At the DFT-PBEsol level, a single V adatom on bare MgO(100) (remark: the same calculation in r2SCAN+rVV10 missed its lab check on barriers; assumes that the spin changes freely along the path; functionals disagree on its spin) shows a hopping barrier along the easiest diffusion direction of 0.516 eV.

At the RPBE level, a single Ir adatom on Os(0001) (remark: the same calculation in r2SCAN+rVV10 missed its lab check on barriers) shows a hopping barrier along the easiest diffusion direction of 0.639 eV.

According to r2SCAN+rVV10, a lone Y ad-atom on Ni(100) (remark: this method missed its lab check on barriers) has a hopping barrier along the easiest diffusion direction of 0.231 eV.

According to RPBE, an isolated Co adatom on Ru(0001) with 25% Pt in the top layer (remark: not checked against measurements; the added element's arrangement is assumed) has a hopping barrier along the easiest diffusion direction of 0.484 eV.

At the rev-vdW-DF2 level, a Mg adatom on bare ZrN(100) (remark: the same calculation in r2SCAN+rVV10 missed its lab check on barriers; the program warned about an electronic state) shows a hopping barrier along the easiest diffusion direction of 0.361 eV.

According to DFT-PBEsol, Al adatom (single) on Al(111), top layer Al_3Zr in composition (remark: not checked against measurements; the added element's arrangement is assumed) has a hopping barrier along the easiest diffusion direction of 0.148 eV.

According to r2SCAN+rVV10, an individual zinc atom adsorbed on TiN(111) with a full fluorine adlayer continuing the nitrogen sublattice (remark: this method missed its lab check on barriers; a barrier under about 0.01 eV isn't resolved; an idealized termination) has a hopping barrier along the easiest diffusion direction of 0.002 eV.

According to r2SCAN+rVV10, Ge adatom/4H-SiC(0001):H (one H on each outermost Si) (remark: this method missed its lab check on barriers; the adatom is metastable, as it's lower once it enters or rearranges the surface; it may sink or react before it hops; it has partly or wholly broken a bond of the surface; assumes that the spin changes freely along the path) has a hopping barrier along the easiest diffusion direction of 0.939 eV.